According to r²SCAN+rVV10, an isolated slab with 5 metal-atom layers built from bulk P42/nmc HfO2 in the (101) orientation (indexed with a = 3.6 Å, b = 3.6 Å, c = 5.2 Å, clean slab biaxially strained by -1.5%) (remark: not checked against measurements) has a d_1,2 (cation layers numbered from the surface, mean of both surfaces) of 2.921 Å and a d_2,3 (cation layers numbered from the surface, mean of both surfaces) of 2.977 Å.
According to ωB97M-V/C-PCM//B3LYP-D4, the aqueous cleavage of the Si-O bond of Si(OSi(OH)3)2F-OSi(OH)3 (a cluster model of SiO2) by water (helped by H3PO4) (explicit solvation by 3 further H2O, 1 mol dm⁻³ etchant, by an associative mechanism) (remark: this method missed its lab check; the change with temperature is unreliable) has a per-bond log10 TST rate (rate in s⁻¹) for 1 M etchant at T = 80 °C of 0.4 and a per-bond log10 TST rate (rate in s⁻¹) for 1 M etchant at T = 160 °C of 0.3.
According to transition-state theory on RPBE with r²SCAN+rVV10's prefactor, a single Pt atom adsorbed on Al(111) (remark: the same calculation in r2SCAN+rVV10 missed its lab check on barriers) has a Γ_hop per path in the easiest direction at 25 °C of 4.7e+10 s⁻¹ and a Γ_hop per path in the easiest direction at 100 °C of 1e+11 s⁻¹.
At the a mean-field microkinetic model on r²SCAN+rVV10//rev-vdW-DF2 (worse than guessing on published processes) level, thermal ALD of TiSi2 on Si-terminated C54-TiSi2(111) from Ti(CH3)2Cp2, then SiH4, then H2 (doses: 10 Pa for 2 s then 100 Pa for 10 s then 100 Pa for 10 s, with 5 s purges) (remark: this model missed its lab check; the model has no sink for the precursor's carbon, so any that stays limits growth; saturation is unsure, as dense layers rebuild the surface; no growth of TiSi2, with solid SiC favoured; that may be false, as this functional puts deposition too far uphill) shows a net Si deposition per ALD cycle at 400 °C of 0.014 atoms/nm² and a net Ti deposition per ALD cycle at 400 °C of 0.0072 atoms/nm².
According to PBEsol ΔSCF on r²SCAN+rVV10 geometries, a C atom (bonded to 3 H and C; one of 3 alike) of gaseous isobutane (isolated molecule) has a C 1s core ionization energy (vacuum-level reference, calibrated using one measured peak) of 290.42 eV and a XPS chemical shift of C 1s vs. C bonded to 4 H in CH4(g) of -0.42 eV.
According to DFT (r2SCAN), an interstitial F atom (F_{i}) in TaN (P-62m) (F incorporated from HF with loss of H2, at its preferred site coordinated to 4 Ta and 6 N) (remark: not checked against measurements) has a solution energy without ZPE correction of 1.67 eV and a zero-point-corrected energy of solution ΔE_sol of 1.65 eV.
At the harmonic transition-state theory on RPBE//rev-vdW-DF2 level, the dissociation of adsorbed acac into adsorbed CH3CCHC(CH3)O and O on Mo(110) (acac: acetylacetonate) shows a log10 of the forward rate constant in s⁻¹ at 200 °C of 9.0, a log10 of the forward rate constant in s⁻¹ at 300 °C of 9.7, a log10 of the forward rate constant in s⁻¹ at 400 °C of 10.2 and a base-10 logarithm of the per-site reverse rate constant in s⁻¹ at 300 °C and unit coverages of -5.4.
According to DFT (PBEsol), a single O atom adsorbed on Ti(0001) (remark: the same calculation in r2SCAN+rVV10 missed its lab check on barriers; the program warned about an electronic state) has an adatom migration barrier for hopping in the most favourable direction of 0.682 eV.
At the r²SCAN+rVV10 level, α-Al2O3(0001) following HCl adsorption on the bare surface to θ = 0.7 nm⁻² (1.37 nm² slab cell) (remark: from a provisional projection) shows a mean ICOHP for H-O pairs where the added H binds to 1 O of -9.04 eV and a mean hydrogen–oxygen bond order (ICOBI) for added hydrogen bound to 1 O of 0.77.
At the scalar-relativistic Hartree-Fock level, the W–Au pair (neutral atoms, isolated) (collision: head-on, energy: CM frame, electronic state: lowest found) (remark: not checked against measurements) shows an internuclear separation at closest approach for E = 1000 eV of 0.774 Å and an internuclear separation at closest approach for E = 3000 eV of 0.586 Å.
According to LAK on r²SCAN geometries, an O atom (bonded to 3 In and 1 Ga; 2.71 Å from the defect) at interstitial H (charge -1; as H on metal; nearest metals Ga at 1.5 Å, Ga at 2.6 Å, Ga at 2.9 Å, In at 2.9 Å and In at 3.3 Å) in amorphous In-Ga mixed oxide with a molar In-to-Ga ratio of 2:1 (remark: such values missed their lab check; a learned potential made the glass; usually not the lowest form at this charge; includes a lasting rearrangement of the glass) has a ¹⁷O quadrupole coupling C_Q (eQV_zz/h) of 1.89 MHz.
At the TASK on r²SCAN geometries level, the P63mc phase of ZnO incorporating 2.6×10²¹ Sr atoms per cm³ in place of 6.25% of its Zn atoms (regularly spaced neutral dopants, constrained to the pristine r2SCAN cell, no SO coupling) (remark: not checked against measurements) shows an Ω_cell × rms electron–dopant matrix element Mkk′ for k and k′ 0.60 Å⁻¹ apart at 1.05 eV from the band edge of 73 eV Å³.
At the ωB97M-V//ωB97X-D3(BJ) level, the gas-phase dissociation SiH2(OEt)2 → SiH2(OEt) + OEt (remark: not checked against measurements; a structure keeps a stray imaginary mode) shows a dissociation energy at 0 K of 5.01 eV.
According to B3LYP-D4/C-PCM, the first transition state in the aqueous cleavage of the Si-Si bond of SiF-Si across the dimer of a nine-atom cage cut from Si(100) and capped with H (a cluster model of silicon) by OH⁻ (3 further explicit waters, etchant at 1 mol/L, associative path; at this point: Si-O forms and H transfer) has an interatomic distance r(Si-Si) for the bond to the departing group of 2.364 Å, an imag. freq. (abs. value) of 834 cm^-1, an incipient Si–O bond length of 2.929 Å and a bond angle between the attacking and departing groups of 72 deg.
According to transition-state theory on r²SCAN+rVV10, the reaction Si-H* + SiMe3Cl → Si-SiMe3* + HCl (ligand exchange on a hydrogen-ended surface) on Si(100)-(2×1), with one H on each dimer atom (1.18 nm² cell) (remark: not checked against measurements) has a common logarithm of the rate constant in s⁻¹ for the adsorbed reactant to cross the barrier at 300 °C of -3.6 and a common logarithm of the rate constant in s⁻¹ for the adsorbed reactant to cross the barrier at 400 °C of -1.3.
At the r²SCAN-D4//PBE0-D3(BJ) level, the gas-phase reaction WO2Br2 + SiH4 → WO2HBr + SiH3Br (remark: not checked against measurements) shows a 298 K reaction enthalpy of 57.3 kJ mol⁻¹.